First-principles data

- In2GaAlAs3P (Cm): DFT-PBEsol highest zone-centre vibration of the computed cell 347.6 cm⁻¹, energy of mixing from In2GaAlAs4 and In2GaAlP4 in the Cm structure 5.078 meV/atom
- Sc6InN7 (R-3): PET-OMat-S (machine-learned potential) lowest optical phonon at the zone centre (negative if imaginary) 155.7 cm⁻¹, mean lattice thermal conductivity at 300 K 12.13 W/(m K), lattice thermal conductivity across the c axis at 300 K 12.02 W/(m K), lattice thermal conductivity along the c axis at 300 K 12.33 W/(m K), mean lattice thermal conductivity at 300 K with a single isotope of each element 12.13 W/(m K)
- InGa3PAs3 (R3m): CHGNet 0.3.0 (machine-learned potential) (remark: without LO-TO splitting) top optical phonon 217 cm⁻¹
- Hf2SnC (R3m): DFT-HSE06 energy of formation -0.84 eV per atom
- Mg2HfGeSe6 (R3): rMS-RPBEl energy of formation -0.81 eV per atom
- MgCdSi2P4 (I-4): PBEsol+D3(BJ) volume 20.3 Å³ per atom
- Ba2MgS2BrCl (I4mm): r2SCAN+D3(BJ) energy of mixing from Ba2MgS2Br2 and Ba2MgS2Cl2 in the I4/mmm structure 1.537 meV/atom
- Al2SnSi3O11 (P1): rVV10 density 3.099 g/cm³, mean distance to the nearest neighbour 1.681 Å, lattice constant a 5.284 Å, lattice constant b 5.312 Å, lattice constant c 9.517 Å, mean distance from Si to its 4 nearest neighbours 1.644 Å
- InGa3AlP5 (Imm2): DFT-PBEsol theoretical band gap 1.29 eV
- YbCo2 (Fd-3m), biaxial ε∥ = +2%, (001) plane: DFT-r2SCAN net moment 0.99 μB per atom
- RaBaSe2 (R-3m): HISS (remark: without LO-TO splitting) top optical phonon 137 cm⁻¹
- BaIrAsO6 (P312): DFT-HSE06 net moment 0.22 μB per atom